formula & space group & lab value & theory & remark & result \\
\hline
UFe4Al8 & I4/mmm & density 5.83 g/cm³ (ThMn12 type) & PBE & - & mass density 5.94 g/cm3; decomposition energy (negative if stable) -3 meV atom⁻¹; E_coh per atom 4.44 eV/atom; DOS at the Fermi level 0.80 per eV per atom \\
CeCo₉Si₄ & I4/mcm & - & PBEsol & the magnetic order is undecided & site magnetic moment (max.) 0.54 μB; saturation magnetization 0.18 T; absolute DOS spin polarization at E_F 24 % \\
AgNiF₃ & Cmcm & - & r²SCAN+U & - & mass density 6.15 g/cm3 \\
cristobalite-type BAsO₄ & - & - & HSE06 & - & theoretical bandgap 6.83 eV \\